Relaxed structures from a DFT study of Sn(NMe2)4 adsorbed on fluorinated bixbyite Y2O3(111), with 3.1 bridging F per nm²

They can include metastable forms and reference structures, such as a clean host or a free molecule. Learned potentials proposed many of the starting structures, and made any amorphous part.

A slab (C8F12H24N4O66SnY48), relaxed in r2SCAN+rVV10 with the first 43 atoms held:
163
Lattice="14.9658 0 0 -7.4829 12.9608 0 0 0 33" pbc="T T F"
F 4.047 0.017 5.001
F 12.923 3.493 5
F 5.474 9.456 5.006
F 0.049 6.609 5.212
F -1.782 9.61 5.212
F 1.732 9.696 5.212
O 3.622 6.319 5.573
O -3.82 6.661 5.574
O 0.197 12.935 5.573
O 10.936 0.109 5.799
O 9.258 3.16 5.781
O 2.113 3.43 5.799
O 5.593 3.358 5.781
O 7.597 6.435 5.781
O 9.4 9.412 5.8
Y -1.974 5.538 6.064
Y 3.67 8.479 6.064
Y -1.698 11.896 6.064
Y 3.773 2.04 6.223
Y 7.346 2.067 6.154
Y 11.31 2.242 6.223
Y 9.499 5.325 6.154
Y 5.602 5.561 6.154
Y 7.366 8.671 6.223
Y 0 8.637 6.348
Y 1.764 5.469 6.401
Y -3.626 8.694 6.401
Y 1.86 11.75 6.401
Y 0.272 2.369 6.498
Y -5.563 11.536 6.499
Y 5.291 12.004 6.497
O 1.866 0.789 6.745
O 13.347 1.215 6.743
O 7.237 10.947 6.746
O 5.519 0.789 7.097
O 11.52 4.381 7.097
O -0.263 4.499 7.071
O 5.409 7.783 7.095
O 3.713 10.479 7.072
O -3.451 10.934 7.072
O -1.658 7.551 7.281
O 1.77 7.746 7.28
O -0.112 10.617 7.281
O 7.582 2.307 8.302
O 5.692 5.234 8.292
O 9.162 5.394 8.29
O 7.751 8.577 8.448
O 11.034 1.946 8.458
O 3.643 2.409 8.467
O 2.027 5.156 8.614
O -4.04 8.626 8.621
O 1.998 12.162 8.617
O 0.259 2.135 8.729
O -5.736 11.661 8.732
O 5.499 12.104 8.713
Y 2.132 0.919 9.12
Y 13.091 1.367 9.079
Y 7.228 10.649 9.081
Y 5.627 1.325 9.203
Y 10.994 4.21 9.18
Y 5.815 7.404 9.182
Y 0.005 4.32 9.298
Y 7.48 4.312 9.332
Y -3.722 10.79 9.336
Y 3.73 10.8 9.288
Y 3.961 4.426 9.439
Y 9.323 7.301 9.427
Y 9.137 1.228 9.473
Y 1.861 7.292 9.511
Y -2.121 7.698 9.505
Y 0.232 10.973 9.515
O -0.25 6.485 9.89
O 1.971 9.518 9.882
O -1.722 9.904 9.873
O 12.943 3.484 9.989
O 5.47 9.453 9.974
O -3.442 12.954 10.079
O 7.2 0.087 10.207
O 11.3 6.21 10.158
O 3.915 6.689 10.167
O 5.769 3.242 10.335
O 9.288 3.402 10.361
O 7.372 6.318 10.361
O 13.167 0.89 11.302
O 7.58 10.97 11.292
O 1.676 1.084 11.36
O 0.278 4.137 11.528
O 3.436 4.255 11.535
O 9.419 7.853 11.496
O 3.785 11.133 11.491
O 9.57 0.856 11.578
O -3.967 10.628 11.617
O 1.609 7.453 11.836
O 0.233 10.73 11.807
O -1.881 7.821 11.853
Y -0.255 6.259 12.113
Y 2.181 9.656 12.112
Y -1.755 3.166 12.197
Y 5.61 9.853 12.176
Y -1.85 9.994 12.156
Y 7.456 12.957 12.2
Y -3.901 12.854 12.341
Y 3.627 6.418 12.394
Y -3.794 6.586 12.391
Y 7.676 0.012 12.489
Y 11.347 0.153 12.532
Y 1.97 3.084 12.541
Y 9.39 3.092 12.502
Y 5.458 3.355 12.47
Y 7.615 6.576 12.507
Y 9.147 9.691 12.533
O 7.378 2.269 12.759
O -2.107 5.201 12.805
O 4 8.558 12.806
O 9.371 5.284 12.88
O 5.681 5.511 12.876
O 7.259 8.672 13.044
O 3.85 1.964 13.056
O 11.376 2.308 13.072
O -1.89 12.128 13.094
F -5.838 11.961 13.317
F -0.058 2.015 13.385
F 5.757 11.901 13.385
F 2.129 11.93 13.523
F 1.967 5.174 13.589
F -4.241 8.473 13.678
H 0.504 8.673 13.955
H 0.818 10.401 14.337
C 0.262 9.512 14.639
N -1.184 9.753 14.641
H 5.763 1.668 14.836
H -1.614 7.701 14.857
N 7.284 0.22 15.081
H 2.131 0.672 15.227
H -4.357 10.155 15.213
Sn -1.766 11.743 15.227
N -3.824 12.204 15.156
H 3.746 1.343 15.441
H 7.317 2.318 15.376
C -1.808 8.649 15.382
H -2.886 8.765 15.434
C 6.625 1.475 15.48
H 0.641 9.197 15.619
H -5.673 11.29 15.56
C 3.115 0.494 15.688
C -4.606 11.096 15.711
H 1.4 12.007 15.826
H 9.142 0.79 15.883
C 8.391 -0.001 16.015
H -1.41 8.554 16.398
H 6.285 1.444 16.528
H 2.941 0.468 16.772
H -4.443 10.954 16.789
H 8.06 0.029 17.061
H 0.011 10.083 17.179
N -1.664 11.354 17.277
H -3.12 12.777 17.794
C -0.6 10.612 17.907
C -2.34 12.174 18.252
H 0.08 11.26 18.487
H -0.998 9.862 18.612
H -1.652 12.865 18.773
H -2.815 11.557 19.032

A slab (C8F12H24N4O66SnY48), relaxed in r2SCAN+rVV10 with the first 43 atoms held:
163
Lattice="14.9658 0 0 -7.4829 12.9608 0 0 0 33" pbc="T T F"
F 4.047 0.017 5.001
F 12.923 3.493 5
F 5.474 9.456 5.006
F 0.049 6.609 5.212
F -1.782 9.61 5.212
F 1.732 9.696 5.212
O 3.622 6.319 5.573
O -3.82 6.661 5.574
O 0.197 12.935 5.573
O 10.936 0.109 5.799
O 9.258 3.16 5.781
O 2.113 3.43 5.799
O 5.593 3.358 5.781
O 7.597 6.435 5.781
O 9.4 9.412 5.8
Y -1.974 5.538 6.064
Y 3.67 8.479 6.064
Y -1.698 11.896 6.064
Y 3.773 2.04 6.223
Y 7.346 2.067 6.154
Y 11.31 2.242 6.223
Y 9.499 5.325 6.154
Y 5.602 5.561 6.154
Y 7.366 8.671 6.223
Y 0 8.637 6.348
Y 1.764 5.469 6.401
Y -3.626 8.694 6.401
Y 1.86 11.75 6.401
Y 0.272 2.369 6.498
Y -5.563 11.536 6.499
Y 5.291 12.004 6.497
O 1.866 0.789 6.745
O 13.347 1.215 6.743
O 7.237 10.947 6.746
O 5.519 0.789 7.097
O 11.52 4.381 7.097
O -0.263 4.499 7.071
O 5.409 7.783 7.095
O 3.713 10.479 7.072
O -3.451 10.934 7.072
O -1.658 7.551 7.281
O 1.77 7.746 7.28
O -0.112 10.617 7.281
O 7.566 2.324 8.304
O 5.679 5.23 8.315
O 9.153 5.411 8.31
O 11.036 1.944 8.456
O 3.649 2.442 8.482
O 7.765 8.569 8.467
O 2.048 5.152 8.632
O -4.044 8.602 8.618
O 1.993 12.154 8.607
O 0.248 2.143 8.709
O -5.746 11.664 8.708
O 5.505 12.108 8.709
Y 2.117 0.932 9.08
Y 13.097 1.366 9.089
Y 7.241 10.656 9.075
Y 5.622 1.363 9.194
Y 10.982 4.209 9.185
Y 5.816 7.401 9.204
Y 0.002 4.328 9.284
Y -3.739 10.774 9.283
Y 3.736 10.809 9.278
Y 7.466 4.321 9.375
Y 9.138 1.228 9.451
Y 3.975 4.449 9.537
Y 1.891 7.29 9.523
Y 9.323 7.298 9.481
Y -2.093 7.687 9.508
Y 0.23 10.951 9.497
O -0.213 6.486 9.893
O 1.976 9.527 9.872
O -1.741 9.909 9.873
O 12.929 3.481 9.99
O 5.489 9.477 9.952
O -3.453 12.953 9.963
O 7.199 0.072 10.172
O 11.326 6.215 10.162
O 3.929 6.688 10.209
O 5.779 3.243 10.423
O 9.273 3.375 10.355
O 7.342 6.31 10.443
O 13.195 0.878 11.326
O 1.629 1.089 11.3
O 7.627 10.985 11.31
O 0.28 4.089 11.476
O -4.032 10.62 11.503
O 3.791 11.17 11.475
O 9.553 0.843 11.554
O 9.45 7.839 11.58
O 3.473 4.327 11.688
O -1.816 7.818 11.842
O 0.203 10.667 11.813
O 1.619 7.498 11.873
Y -0.197 6.224 12.136
Y 2.187 9.694 12.093
Y 5.647 9.887 12.135
Y -1.934 10.019 12.104
Y -3.872 12.851 12.15
Y -1.752 3.155 12.188
Y -7.481 12.957 12.245
Y -3.71 6.591 12.382
Y 0.098 12.911 12.385
Y 11.321 0.15 12.538
Y 9.381 3.046 12.499
Y 1.944 3.066 12.517
Y 3.557 6.49 12.537
Y 5.425 3.273 12.635
Y 7.719 6.579 12.621
Y 9.187 9.717 12.553
O 4.028 8.61 12.656
O -2.053 5.192 12.822
O 9.491 5.25 12.763
O -1.937 12.154 12.818
O 3.79 1.892 12.939
O 7.375 2.185 12.919
O 11.37 2.302 13.061
O 7.28 8.703 13.076
O 5.697 5.503 13.215
F -0.037 2.022 13.405
F 5.756 11.895 13.395
F -5.695 11.983 13.394
F 1.649 5.243 13.516
F 2.043 11.943 13.53
F -3.95 8.682 13.589
H 5.506 8.377 14.812
H 8.047 3.928 14.92
H 3.004 4.116 14.927
N 7.697 6.002 15.119
N 4.008 6.892 15.098
H 3.889 9.007 15.111
H 3.253 2.372 15.188
N 5.013 3.509 15.184
H 5.378 1.454 15.32
H 9.485 4.894 15.282
Sn 5.632 5.53 15.393
H 9.333 7.278 15.438
C 4.593 8.217 15.392
C 3.584 3.373 15.485
C 8.419 4.781 15.502
H 6.802 2.453 15.594
H 7.753 8.044 15.66
C 5.734 2.382 15.787
H 2.331 5.805 15.817
C 8.314 7.124 15.829
H 2.19 7.559 15.905
C 2.885 6.717 16.026
H 3.339 3.512 16.546
H 4.813 8.331 16.459
H 8.293 4.547 16.569
H 5.58 2.291 16.869
H 8.412 6.945 16.907
H 3.207 6.711 17.077
N 5.747 5.601 17.496
H 6.491 7.577 17.593
H 4.857 3.735 17.883
C 5.995 6.834 18.213
C 5.028 4.695 18.36
H 5.069 7.294 18.603
H 4.048 5.088 18.688
H 6.642 6.649 19.087
H 5.609 4.501 19.276

A slab (C8F12H24N4O66SnY48), relaxed in r2SCAN+rVV10 with the first 43 atoms held:
163
Lattice="14.9658 0 0 -7.4829 12.9608 0 0 0 33" pbc="T T F"
F 4.047 0.017 5.001
F 12.923 3.493 5
F 5.474 9.456 5.006
F 0.049 6.609 5.212
F -1.782 9.61 5.212
F 1.732 9.696 5.212
O 3.622 6.319 5.573
O -3.82 6.661 5.574
O 0.197 12.935 5.573
O 10.936 0.109 5.799
O 9.258 3.16 5.781
O 2.113 3.43 5.799
O 5.593 3.358 5.781
O 7.597 6.435 5.781
O 9.4 9.412 5.8
Y -1.974 5.538 6.064
Y 3.67 8.479 6.064
Y -1.698 11.896 6.064
Y 3.773 2.04 6.223
Y 7.346 2.067 6.154
Y 11.31 2.242 6.223
Y 9.499 5.325 6.154
Y 5.602 5.561 6.154
Y 7.366 8.671 6.223
Y 0 8.637 6.348
Y 1.764 5.469 6.401
Y -3.626 8.694 6.401
Y 1.86 11.75 6.401
Y 0.272 2.369 6.498
Y -5.563 11.536 6.499
Y 5.291 12.004 6.497
O 1.866 0.789 6.745
O 13.347 1.215 6.743
O 7.237 10.947 6.746
O 5.519 0.789 7.097
O 11.52 4.381 7.097
O -0.263 4.499 7.071
O 5.409 7.783 7.095
O 3.713 10.479 7.072
O -3.451 10.934 7.072
O -1.658 7.551 7.281
O 1.77 7.746 7.28
O -0.112 10.617 7.281
O 7.594 2.3 8.315
O 5.701 5.218 8.31
O 9.166 5.387 8.303
O 11.025 1.935 8.48
O 3.66 2.436 8.467
O 7.761 8.582 8.455
O 2.052 5.153 8.618
O -4.042 8.607 8.606
O 1.994 12.155 8.633
O 0.252 2.148 8.708
O -5.759 11.67 8.71
O 5.499 12.098 8.709
Y 2.115 0.939 9.076
Y 13.098 1.362 9.08
Y 7.23 10.655 9.09
Y 5.646 1.334 9.205
Y 10.974 4.184 9.193
Y 5.827 7.402 9.184
Y 0.019 4.33 9.284
Y -3.748 10.789 9.278
Y 3.73 10.795 9.285
Y 7.488 4.3 9.377
Y 9.33 7.296 9.449
Y 9.126 1.217 9.535
Y 3.982 4.421 9.481
Y 1.869 7.3 9.507
Y -2.12 7.681 9.495
Y 0.223 10.951 9.524
O -0.233 6.494 9.871
O 1.968 9.528 9.894
O -1.758 9.906 9.872
O 4.012 0.011 9.952
O -2.01 3.488 9.965
O 5.484 9.452 9.99
O 7.208 0.058 10.213
O 11.302 6.196 10.171
O 3.916 6.697 10.161
O 5.827 3.199 10.446
O 9.268 3.381 10.419
O 7.404 6.34 10.352
O 13.207 0.86 11.299
O 1.637 1.107 11.31
O 7.605 10.982 11.327
O 0.3 4.157 11.506
O -4.086 10.655 11.476
O 3.797 11.151 11.479
O 3.448 4.258 11.578
O 9.455 7.848 11.551
O 9.483 0.846 11.685
O 1.615 7.471 11.844
O -1.86 7.801 11.812
O 0.179 10.616 11.873
Y -0.235 6.274 12.101
Y 2.187 9.673 12.136
Y -2.004 10.005 12.091
Y -3.907 12.903 12.134
Y -1.713 3.175 12.152
Y 5.623 9.859 12.189
Y 7.482 12.959 12.245
Y 3.627 6.445 12.382
Y -3.752 6.587 12.385
Y 11.336 0.145 12.52
Y 7.636 6.596 12.496
Y 9.172 9.724 12.538
Y 0.078 12.809 12.529
Y 1.956 3.094 12.557
Y 9.425 3.057 12.636
Y 5.405 3.39 12.628
O -1.987 12.142 12.654
O -2.08 5.201 12.816
O 5.673 5.586 12.754
O 4.009 8.58 12.823
O 9.384 5.292 12.92
O 11.438 2.322 12.951
O 3.783 1.948 13.077
O 7.284 8.689 13.062
O 7.35 2.187 13.217
F -0.049 2.032 13.393
F 5.748 11.91 13.404
F -5.698 11.992 13.395
F -3.89 8.75 13.532
F 2.11 11.777 13.512
F 1.96 5.186 13.601
H 4.943 0.661 14.743
H 9.859 0.519 14.988
H 7.454 5.075 14.972
N 6.944 0.072 15.122
N 9.44 2.591 15.14
H -2.325 11.905 15.062
N 5.896 3.653 15.158
H 5.844 5.765 15.215
H 11.265 1.566 15.303
H 11.068 3.898 15.273
Sn 7.385 2.13 15.407
C -1.99 12.904 15.356
C 10.205 1.403 15.534
C 6.506 4.945 15.51
H -0.194 11.011 15.519
H 9.511 4.662 15.599
H 1.223 12.03 15.745
H 4.209 2.533 15.751
C 10.091 3.753 15.755
H 4.007 4.288 15.832
C 0.147 11.99 15.889
C 4.715 3.465 16.004
H 5.218 0.093 16.407
H 10.111 1.185 16.608
H 6.712 5.033 16.582
H 10.267 3.612 16.829
H -0.063 12.016 16.963
H 4.96 3.461 17.075
N 7.468 2.113 17.517
H 8.389 4.013 17.607
H 6.375 0.356 17.928
C 7.819 3.326 18.227
C 6.642 1.304 18.383
H 6.935 3.873 18.603
H 5.704 1.805 18.684
H 8.436 3.091 19.11
H 7.184 1.073 19.314

A slab (C8F12H24N4O66SnY48), relaxed in r2SCAN+rVV10 with the first 43 atoms held:
163
Lattice="14.9658 0 0 -7.4829 12.9608 0 0 0 33" pbc="T T F"
F 4.047 0.017 5.001
F 12.923 3.493 5
F 5.474 9.456 5.006
F 0.049 6.609 5.212
F -1.782 9.61 5.212
F 1.732 9.696 5.212
O 3.622 6.319 5.573
O -3.82 6.661 5.574
O 0.197 12.935 5.573
O 10.936 0.109 5.799
O 9.258 3.16 5.781
O 2.113 3.43 5.799
O 5.593 3.358 5.781
O 7.597 6.435 5.781
O 9.4 9.412 5.8
Y -1.974 5.538 6.064
Y 3.67 8.479 6.064
Y -1.698 11.896 6.064
Y 3.773 2.04 6.223
Y 7.346 2.067 6.154
Y 11.31 2.242 6.223
Y 9.499 5.325 6.154
Y 5.602 5.561 6.154
Y 7.366 8.671 6.223
Y 0 8.637 6.348
Y 1.764 5.469 6.401
Y -3.626 8.694 6.401
Y 1.86 11.75 6.401
Y 0.272 2.369 6.498
Y -5.563 11.536 6.499
Y 5.291 12.004 6.497
O 1.866 0.789 6.745
O 13.347 1.215 6.743
O 7.237 10.947 6.746
O 5.519 0.789 7.097
O 11.52 4.381 7.097
O -0.263 4.499 7.071
O 5.409 7.783 7.095
O 3.713 10.479 7.072
O -3.451 10.934 7.072
O -1.658 7.551 7.281
O 1.77 7.746 7.28
O -0.112 10.617 7.281
O 7.578 2.322 8.296
O 5.701 5.237 8.301
O 9.164 5.419 8.301
O 11.04 1.947 8.455
O 3.653 2.419 8.462
O 7.757 8.584 8.471
O 2.042 5.146 8.614
O -4.049 8.618 8.626
O 2 12.152 8.609
O 0.248 2.141 8.715
O -5.75 11.662 8.726
O 5.497 12.106 8.718
Y 2.117 0.928 9.091
Y 13.097 1.367 9.092
Y 7.23 10.66 9.095
Y 5.634 1.33 9.188
Y 10.987 4.204 9.177
Y 5.825 7.413 9.188
Y 0.006 4.322 9.299
Y 7.484 4.32 9.342
Y -3.738 10.772 9.33
Y 3.723 10.81 9.291
Y 9.145 1.229 9.445
Y 3.976 4.42 9.456
Y 1.876 7.27 9.501
Y 9.33 7.312 9.488
Y -2.113 7.707 9.509
Y 0.234 10.946 9.504
O -0.236 6.487 9.87
O 1.976 9.498 9.869
O -1.73 9.925 9.863
O 12.939 3.484 9.995
O 5.46 9.471 9.976
O -3.459 12.954 9.991
O 11.3 6.197 10.148
O 7.218 0.068 10.161
O 3.934 6.682 10.175
O 5.793 3.22 10.375
O 9.274 3.405 10.37
O 7.389 6.331 10.38
O 13.187 0.886 11.323
O 1.646 1.112 11.313
O 7.592 10.993 11.338
O 9.568 0.869 11.531
O 0.278 4.148 11.523
O 3.451 4.25 11.545
O 3.725 11.135 11.521
O 9.479 7.849 11.614
O -4.019 10.608 11.617
O 1.628 7.426 11.831
O -1.875 7.812 11.79
O 0.258 10.678 11.84
Y -0.255 6.276 12.102
Y 2.172 9.594 12.09
Y -0.004 0.017 12.244
Y -1.745 3.156 12.199
Y 5.58 9.869 12.174
Y -1.877 10.047 12.17
Y -3.868 12.9 12.188
Y 3.651 6.395 12.406
Y -3.754 6.512 12.357
Y 0.131 12.939 12.392
Y 9.365 3.057 12.52
Y 5.456 3.307 12.526
Y 7.62 6.558 12.523
Y 11.303 0.164 12.552
Y 1.966 3.094 12.55
Y 9.096 9.735 12.599
O -2.069 5.189 12.838
O 3.999 8.544 12.819
O -1.916 12.225 12.773
O 7.367 2.198 12.897
O 9.384 5.253 12.9
O 5.699 5.475 12.901
O 7.194 8.652 12.962
O 3.802 1.962 13.071
O 11.367 2.32 13.06
F -0.05 2.032 13.405
F 5.744 11.904 13.399
F -5.699 12.06 13.375
F 1.999 5.171 13.606
F 2.014 12.179 13.639
F -3.795 8.311 13.8
H -0.026 8.264 14.261
H -1.631 7.507 14.462
N -1.591 9.625 14.656
C -0.977 8.299 14.826
H 0.302 10.543 14.782
H 9.197 7.437 14.92
H -2.863 12.475 14.985
N 9.325 9.55 15.115
H -1.055 11.615 15.128
H 7.675 8.261 15.312
C -0.681 10.605 15.269
H 7.552 10.632 15.438
C 8.751 8.246 15.507
Sn -3.537 9.534 15.618
H -5.929 11.563 15.698
H 10.905 6.499 15.799
C 8.575 10.589 15.834
H 3.192 0.097 15.862
H -0.717 8.081 15.87
C -3.307 12.572 15.98
H -0.533 10.43 16.342
H 4.808 0.31 16.547
H -2.454 6.199 16.471
H 8.922 8.021 16.567
C -3.433 6.662 16.676
N -3.388 11.295 16.659
H 8.501 10.377 16.908
N -3.321 8.069 17.003
H 11.08 6.108 17.509
H -1.432 7.798 17.949
H -4.982 11.969 17.904
C -4.03 11.418 17.952
C -2.407 8.288 18.108
H -2.222 9.353 18.262
H -4.236 10.438 18.39
H -3.377 11.964 18.65
H -2.821 7.879 19.04
